crystal & symmetry & case & method & result \\
\hline
monoclinic ordered Ge₀.₅Si₂.₅N₄ & Pm & +3% equibiaxial strain in (001) & DFT-PBEsol & longest N–neighbour distance in the first coordination sphere 1.855 Å; ε_⊥ (normal to the (001) plane) -2.264 % \\
orthorhombic AlBN₂ & Amm2 & at p = 1 GPa & rVV10 & longest N–neighbour distance in the first coordination sphere 1.712 Å; volumetric strain -2.903 % \\
monoclinic ordered Hf₀.₂₅Ti₀.₇₅N & C2/m & +4.5% equibiaxial strain in (001) & DFT (r2SCAN) & longest N–neighbour distance in the first coordination sphere 2.249 Å; ε_⊥ (normal to the (001) plane) -2.634 % \\
monoclinic Ge₂SiN₄ & P2₁/m & +1% equibiaxial strain in (001) & DFT (LDA) & longest N–neighbour distance in the first coordination sphere 1.851 Å; ε_⊥ (normal to the (001) plane) -0.786 % \\
monoclinic AlB₇N₈ & Cm & at p = 1 GPa & PBE+D3(BJ) & longest N–neighbour distance in the first coordination sphere 1.521 Å; volumetric strain -3.401 % \\
monoclinic ordered Ge₂.₅Si₀.₅N₄ & Pm & -1% uniaxial deformation along [010] & DFT-PBEsol & longest N–neighbour distance in the first coordination sphere 1.873 Å; average transverse strain 0.205 % \\
orthorhombic Hf₂TiNbN₄ & Pmmm & - & DFT-PBEsol & longest N–neighbour distance in the first coordination sphere 2.253 Å \\
AlB3N4 & Imm2 & at 3 GPa & r2SCAN+D3(BJ) & longest N–neighbour distance in the first coordination sphere 1.559 Å; volumetric strain -6.902 % \\
orthorhombic BN (boron nitride) & Fmm2 & +1.2% equibiaxial strain in (010) & rev-vdW-DF2 & longest N–neighbour distance in the first coordination sphere 1.467 Å; ε_⊥ (normal to the (010) plane) 0.091 % \\
monoclinic ordered W₀.₂₅Mo₀.₇₅N & C2/m & -3% uniaxial deformation along [010] & DFT (r2SCAN) & longest N–neighbour distance in the first coordination sphere 2.220 Å; average transverse strain 0.719 % \\
orthorhombic YSc₂N₃ & Cmcm & -1.5% uniaxial deformation along [010] & DFT-PBE & longest N–neighbour distance in the first coordination sphere 2.368 Å; average transverse strain 0.612 % \\
monoclinic ordered ZnGe₀.₅Si₀.₅N₂ & Pc & -0.5% uniaxial deformation along [001] & DFT-PBE & longest N–neighbour distance in the first coordination sphere 2.079 Å; average transverse strain 0.134 % \\
orthorhombic Sc₂AlN₃ & Immm & +1.5% equibiaxial strain in (001) & DFT (r2SCAN) & longest N–neighbour distance in the first coordination sphere 2.259 Å; ε_⊥ (normal to the (001) plane) -0.594 % \\
Zr2N2ClBr & Pmm2 & +1.6% biaxial strain in the (001) plane & PBE+D3(BJ) & longest N–neighbour distance in the first coordination sphere 2.164 Å; ε_⊥ (normal to the (001) plane) -1.583 % \\
monoclinic ordered W₀.₅Mo₀.₅N & Cc & -2% equibiaxial strain in (001) & DFT (r2SCAN) & longest N–neighbour distance in the first coordination sphere 2.234 Å; ε_⊥ (normal to the (001) plane) 1.458 % \\
orthorhombic ordered Sc₀.₄In₀.₂Al₀.₄N & Immm & at p = 6 GPa & DFT-PBEsol & longest N–neighbour distance in the first coordination sphere 2.253 Å; volumetric strain -2.589 % \\
orthorhombic Sc₂InN₃ & Immm & - & DFT-PBEsol & longest N–neighbour distance in the first coordination sphere 2.330 Å \\
monoclinic ordered Ga₀.₅Al₀.₅N & Cm & +1% equibiaxial strain in (100) & DFT-PBEsol & longest N–neighbour distance in the first coordination sphere 1.968 Å; ε_⊥ (normal to the (100) plane) -0.739 % \\
orthorhombic GeSi₂N₄ & Imma & -2.4% equibiaxial strain in (001) & DFT-PBE & longest N–neighbour distance in the first coordination sphere 2.013 Å; ε_⊥ (normal to the (001) plane) 1.773 % \\
orthorhombic Ta₂Nb₃C₂N₃ & Amm2 & - & DFT (r2SCAN) & longest N–neighbour distance in the first coordination sphere 2.291 Å \\
Sc3InN4 & C2/m & -2% biaxial strain in the (001) plane & DFT-PBE & longest N–neighbour distance in the first coordination sphere 2.378 Å; ε_⊥ (normal to the (001) plane) 1.349 % \\
monoclinic ordered Al₀.₂₅In₀.₇₅N & Cm & -1.5% equibiaxial strain in (010) & DFT (r2SCAN) & longest N–neighbour distance in the first coordination sphere 2.208 Å; ε_⊥ (normal to the (010) plane) 1.343 % \\
monoclinic YSc₂InN₄ & P2/m & +2.25% equibiaxial strain in (001) & DFT-PBEsol & longest N–neighbour distance in the first coordination sphere 2.422 Å; ε_⊥ (normal to the (001) plane) -1.129 % \\